clean (110) facet of NiAl, ordered monolayer of the carboxylic acid C7H6O2 (R-COOH → RCOO* + ½ H2, R = phenyl), molecules packed at 4.33 per nm², 2 to a cell / r2SCAN+rVV10 on rev-vdW-DF2 geometries (remark: not checked against measurements) / energy of reaction per attached molecule starting from the unfunctionalised substrate and the gas (negative if downhill): -1.92 eV / work function of the bare surface: 4.86 eV
first TS of the aqueous Zn(OH)(H$_2$O)$_2$-TeH + HBr reaction (Zn-Te bond breaking, cluster model of ZnTe), 3 further explicit waters, etchant at 1 mol/L, its parts already together, a path on which the metal first binds the new group; at this point: Zn-Br forms / B3LYP-D4/C-PCM / Zn–Te distance to the leaving group: 2.568 Å / magnitude of the unstable-mode frequency: 52 1/cm / Zn-Br distance (forming bond): 3.134 Å / angle between the forming bond and the leaving-group bond: 93 degrees
gaseous Co(CO)2(NO)(NMe3), name: dicarbonyl(nitrosyl)(trimethylamine)cobalt / ωB97X-D3(BJ) / Hirshfeld charge on Co: 0.02 e / Hirshfeld group charge per coordinated carbonyl: -0.02 e / summed Hirshfeld atomic charges of the NO ligand: -0.22 e / Hirshfeld charge on the trimethylamine ligand: 0.24 e
SiGe (F-43m) with S on 3.12% of the Ge sites (7.3×10²⁰ cm⁻³), ordered alloy, periodic array of neutral dopants, at the undoped r2SCAN lattice, site symmetry -43m, no spin-orbit coupling / TASK on r2SCAN geometries (remark: not checked against measurements; another form is close in energy, and other methods may prefer it; a negative gap means that bands overlap; its carriers are neither clearly free nor bound) / theoretical minimum filled-to-empty band gap E$_{gap}$ of the doped material across the Brillouin-zone sampling points: -0.095 eV